{"formula": "CaPd4ZnSb2", "sg": "R-3m", "xc": "DFT-r2SCAN", "absorption cross section per particle volume (C_abs/V) for a small sphere immersed in water, 400 to 700 nm [μm²/μm³]": 23, "absorption cross section per particle volume (C_abs/V) for a small sphere immersed in water, 700 to 1350 nm [μm²/μm³]": 6.3}
{"formula": "TiNiZnAl", "sg": "F-43m", "xc": "DFT-r2SCAN", "absorption cross section per particle volume (C_abs/V) for a small sphere immersed in water, 400 to 700 nm [μm²/μm³]": 12, "absorption cross section per particle volume (C_abs/V) for a small sphere immersed in water, 700 to 1350 nm [μm²/μm³]": 5.6}
{"formula": "MgRuZn4", "sg": "Immm", "xc": "DFT-r2SCAN", "absorption cross section per particle volume (C_abs/V) for a small sphere immersed in water, 400 to 700 nm [μm²/μm³]": 10, "absorption cross section per particle volume (C_abs/V) for a small sphere immersed in water, 700 to 1350 nm [μm²/μm³]": 5.7}
{"formula": "LaCuZn2", "sg": "Cmcm", "xc": "DFT-r2SCAN", "absorption cross section per particle volume (C_abs/V) for a small sphere immersed in water, 400 to 700 nm [μm²/μm³]": 14, "absorption cross section per particle volume (C_abs/V) for a small sphere immersed in water, 700 to 1350 nm [μm²/μm³]": 4.7}
{"formula": "Li3NdSb2", "sg": "P-3m1", "xc": "DFT-r2SCAN", "absorption cross section per particle volume (C_abs/V) for a small sphere immersed in water, 400 to 700 nm [μm²/μm³]": 12, "absorption cross section per particle volume (C_abs/V) for a small sphere immersed in water, 700 to 1350 nm [μm²/μm³]": 2.7}
{"formula": "HfTi2Mo", "sg": "P4/mmm", "xc": "DFT-r2SCAN", "absorption cross section per particle volume (C_abs/V) for a small sphere immersed in water, 400 to 700 nm [μm²/μm³]": 13, "absorption cross section per particle volume (C_abs/V) for a small sphere immersed in water, 700 to 1350 nm [μm²/μm³]": 5.0}
{"formula": "InTe3", "sg": "Cmcm", "xc": "r²SCAN+rVV10", "absorption cross section per particle volume (C_abs/V) for a small sphere immersed in water, 400 to 700 nm [μm²/μm³]": 17, "absorption cross section per particle volume (C_abs/V) for a small sphere immersed in water, 700 to 1350 nm [μm²/μm³]": 3.5}
{"formula": "BaRu4Sb12", "sg": "Im-3", "xc": "DFT-r2SCAN", "absorption cross section per particle volume (C_abs/V) for a small sphere immersed in water, 400 to 700 nm [μm²/μm³]": 6.4, "absorption cross section per particle volume (C_abs/V) for a small sphere immersed in water, 700 to 1350 nm [μm²/μm³]": 2.7}
{"formula": "LaMg2Ir2", "sg": "I4/mmm", "xc": "DFT-r2SCAN", "absorption cross section per particle volume (C_abs/V) for a small sphere immersed in water, 400 to 700 nm [μm²/μm³]": 11, "absorption cross section per particle volume (C_abs/V) for a small sphere immersed in water, 700 to 1350 nm [μm²/μm³]": 3.7}
{"formula": "Sr2Ca2Mg3", "sg": "Cmmm", "xc": "DFT-r2SCAN", "absorption cross section per particle volume (C_abs/V) for a small sphere immersed in water, 400 to 700 nm [μm²/μm³]": 41, "absorption cross section per particle volume (C_abs/V) for a small sphere immersed in water, 700 to 1350 nm [μm²/μm³]": 7.7}
{"formula": "Sc2AgGa2", "sg": "C2/m", "xc": "DFT-r2SCAN", "absorption cross section per particle volume (C_abs/V) for a small sphere immersed in water, 400 to 700 nm [μm²/μm³]": 21, "absorption cross section per particle volume (C_abs/V) for a small sphere immersed in water, 700 to 1350 nm [μm²/μm³]": 6.3}
{"formula": "Sc2Ni3Rh3", "sg": "Pmmm", "xc": "DFT-r2SCAN", "absorption cross section per particle volume (C_abs/V) for a small sphere immersed in water, 400 to 700 nm [μm²/μm³]": 12, "absorption cross section per particle volume (C_abs/V) for a small sphere immersed in water, 700 to 1350 nm [μm²/μm³]": 4.7}
{"formula": "BaYZn2", "sg": "P4/mmm", "xc": "DFT-r2SCAN", "absorption cross section per particle volume (C_abs/V) for a small sphere immersed in water, 400 to 700 nm [μm²/μm³]": 24, "absorption cross section per particle volume (C_abs/V) for a small sphere immersed in water, 700 to 1350 nm [μm²/μm³]": 7.7}
{"formula": "TaRhAuZn", "sg": "P4mm", "xc": "DFT-r2SCAN", "absorption cross section per particle volume (C_abs/V) for a small sphere immersed in water, 400 to 700 nm [μm²/μm³]": 18, "absorption cross section per particle volume (C_abs/V) for a small sphere immersed in water, 700 to 1350 nm [μm²/μm³]": 4.0}
{"formula": "LaNi2GaSi", "sg": "P4/nmm", "xc": "DFT-r2SCAN", "absorption cross section per particle volume (C_abs/V) for a small sphere immersed in water, 400 to 700 nm [μm²/μm³]": 22, "absorption cross section per particle volume (C_abs/V) for a small sphere immersed in water, 700 to 1350 nm [μm²/μm³]": 6.9}
{"formula": "UNi2Ge2", "sg": "I4/mmm", "xc": "DFT-r2SCAN", "absorption cross section per particle volume (C_abs/V) for a small sphere immersed in water, 400 to 700 nm [μm²/μm³]": 18, "absorption cross section per particle volume (C_abs/V) for a small sphere immersed in water, 700 to 1350 nm [μm²/μm³]": 6.2}
{"formula": "Ba3Ir2O7", "sg": "I4/mmm", "xc": "DFT-r2SCAN", "absorption cross section per particle volume (C_abs/V) for a small sphere immersed in water, 400 to 700 nm [μm²/μm³]": 8.0, "absorption cross section per particle volume (C_abs/V) for a small sphere immersed in water, 700 to 1350 nm [μm²/μm³]": 15}
{"formula": "Pd4BiAs3", "sg": "Imm2", "xc": "DFT-r2SCAN", "absorption cross section per particle volume (C_abs/V) for a small sphere immersed in water, 400 to 700 nm [μm²/μm³]": 15, "absorption cross section per particle volume (C_abs/V) for a small sphere immersed in water, 700 to 1350 nm [μm²/μm³]": 3.6}
{"formula": "Pd4Te", "sg": "P-421c", "xc": "DFT-r2SCAN", "absorption cross section per particle volume (C_abs/V) for a small sphere immersed in water, 400 to 700 nm [μm²/μm³]": 19, "absorption cross section per particle volume (C_abs/V) for a small sphere immersed in water, 700 to 1350 nm [μm²/μm³]": 5.6}
{"formula": "In8GaBi2", "sg": "Immm", "xc": "DFT-r2SCAN", "absorption cross section per particle volume (C_abs/V) for a small sphere immersed in water, 400 to 700 nm [μm²/μm³]": 6.6, "absorption cross section per particle volume (C_abs/V) for a small sphere immersed in water, 700 to 1350 nm [μm²/μm³]": 1.6}
{"formula": "MnN", "sg": "P63/mmc", "xc": "DFT-r2SCAN", "absorption cross section per particle volume (C_abs/V) for a small sphere immersed in water, 400 to 700 nm [μm²/μm³]": 17, "absorption cross section per particle volume (C_abs/V) for a small sphere immersed in water, 700 to 1350 nm [μm²/μm³]": 7.7}
{"formula": "Sc6IrAg5", "sg": "Immm", "xc": "DFT-r2SCAN", "absorption cross section per particle volume (C_abs/V) for a small sphere immersed in water, 400 to 700 nm [μm²/μm³]": 25, "absorption cross section per particle volume (C_abs/V) for a small sphere immersed in water, 700 to 1350 nm [μm²/μm³]": 9.2}
{"formula": "Sc3RhN", "sg": "Cmcm", "xc": "DFT-r2SCAN", "absorption cross section per particle volume (C_abs/V) for a small sphere immersed in water, 400 to 700 nm [μm²/μm³]": 18, "absorption cross section per particle volume (C_abs/V) for a small sphere immersed in water, 700 to 1350 nm [μm²/μm³]": 6.9}
{"formula": "ThHfCo2H6", "sg": "R-3m", "xc": "DFT-r2SCAN", "absorption cross section per particle volume (C_abs/V) for a small sphere immersed in water, 400 to 700 nm [μm²/μm³]": 11, "absorption cross section per particle volume (C_abs/V) for a small sphere immersed in water, 700 to 1350 nm [μm²/μm³]": 5.6}
{"formula": "TaRhIrPd", "sg": "Pmmm", "xc": "DFT-r2SCAN", "absorption cross section per particle volume (C_abs/V) for a small sphere immersed in water, 400 to 700 nm [μm²/μm³]": 6.4, "absorption cross section per particle volume (C_abs/V) for a small sphere immersed in water, 700 to 1350 nm [μm²/μm³]": 3.2}
{"formula": "Ca4ZnGa3", "sg": "Pmm2", "xc": "DFT-r2SCAN", "absorption cross section per particle volume (C_abs/V) for a small sphere immersed in water, 400 to 700 nm [μm²/μm³]": 29, "absorption cross section per particle volume (C_abs/V) for a small sphere immersed in water, 700 to 1350 nm [μm²/μm³]": 5.0}
{"formula": "Sc2MoRu5B2", "sg": "P4/mbm", "xc": "DFT-r2SCAN", "absorption cross section per particle volume (C_abs/V) for a small sphere immersed in water, 400 to 700 nm [μm²/μm³]": 8.0, "absorption cross section per particle volume (C_abs/V) for a small sphere immersed in water, 700 to 1350 nm [μm²/μm³]": 3.8}
{"formula": "Ni4PdPt3", "sg": "P4/mmm", "xc": "DFT-r2SCAN", "absorption cross section per particle volume (C_abs/V) for a small sphere immersed in water, 400 to 700 nm [μm²/μm³]": 17, "absorption cross section per particle volume (C_abs/V) for a small sphere immersed in water, 700 to 1350 nm [μm²/μm³]": 3.1}
{"formula": "Ta4CTe5", "sg": "C2/m", "xc": "DFT-r2SCAN", "absorption cross section per particle volume (C_abs/V) for a small sphere immersed in water, 400 to 700 nm [μm²/μm³]": 13, "absorption cross section per particle volume (C_abs/V) for a small sphere immersed in water, 700 to 1350 nm [μm²/μm³]": 6.1}
{"formula": "Y3Mg3Zn2Al", "sg": "P-62m", "xc": "DFT-r2SCAN", "absorption cross section per particle volume (C_abs/V) for a small sphere immersed in water, 400 to 700 nm [μm²/μm³]": 19, "absorption cross section per particle volume (C_abs/V) for a small sphere immersed in water, 700 to 1350 nm [μm²/μm³]": 4.7}
{"formula": "CaRuSn2", "sg": "Cmcm", "xc": "DFT-r2SCAN", "absorption cross section per particle volume (C_abs/V) for a small sphere immersed in water, 400 to 700 nm [μm²/μm³]": 17, "absorption cross section per particle volume (C_abs/V) for a small sphere immersed in water, 700 to 1350 nm [μm²/μm³]": 7.2}
{"formula": "MgGa2Al3", "sg": "C2/m", "xc": "DFT-r2SCAN", "absorption cross section per particle volume (C_abs/V) for a small sphere immersed in water, 400 to 700 nm [μm²/μm³]": 3.4, "absorption cross section per particle volume (C_abs/V) for a small sphere immersed in water, 700 to 1350 nm [μm²/μm³]": 1.1}